Simulation summary

When a random substitutional alloy of Bi2S0.75Se2.25 [No. 62] is calculated with r²SCAN+rVV10, the volume is 28 Å^3/atom.
When Cs2Zr(BO3)2 [No. 166] is calculated with r²SCAN+rVV10, the volume is 15 Å^3/atom.
We ran r2SCAN meta-GGA on a random substitutional alloy of GaPAs (50% As) [No. 186] and found that its volume is 21 Å^3/atom.
We ran r2SCAN meta-GGA on NdPd2O4 [No. 88] and found that its volume is 13 Å^3/atom.